Simulation summary

Crystal, Space group, Theory, CO adsorption energy ΔE_ads in the molecular state from r2SCAN [eV]
(1 0 1)-oriented NdNiSb₂ surface, P4/nmm, DFT (r2SCAN), -1.71